[r2SCAN+rVV10] Co2PdBi (P3): energy of formation = -0.06 eV per atom
[r²SCAN] Cu2ZrO5 (P-1): density = 5.36 g/cm³, energy above competing phases = 124 meV/atom, cohesive energy = 5.13 eV/atom
[r2SCAN+U+rVV10] YFeAsO6 (P21/c) (remark: the magnetic order is undecided): net moment = 0.06 μB per atom
[r²SCAN] LaCu2InO5 (P1): density = 6.29 g/cm³, energy above competing phases = 51 meV/atom, cohesive energy = 4.99 eV/atom